First-principles data

In experiments on ZnCl2 (phase not stated), the formation enthalpy is -415.05 kJ/mol (298.15 K). r²SCAN predicts that ZnCl2 (P-3m1) has an E_f of -1.35 eV/atom. vdW-DF3-opt2 predicts that Al2S3 (I41/amd) has a net magnetic moment μ of 0.00 μB/atom. r²SCAN gives PdTi₅Te₁₀ (#8) a shear modulus G of 20 GPa and an E-modulus of 50 GPa. r²SCAN gives Cs2KLuH6 (Fm-3m) a shear modulus G of 13 GPa and an E-modulus of 31 GPa.